First-principles data

Hf4ZrAg5 (P4/mmm) was studied in r²SCAN+SOC, where its calculated energy gap equals 0.00 eV. GaIn2As3 (No. 12) (-1% isotropic strain within the (001) plane) was studied in TASK, where its calculated energy gap equals 0.00 eV.